First-principles data

At the DFT (r2SCAN) level, TiVC2 (space group P4/mmm) shows a calculated band gap of 0.00 eV.

At the DFT (PBEsol) level, LaMgBN (space group P4/nmm) shows an E_f of -0.71 eV/atom.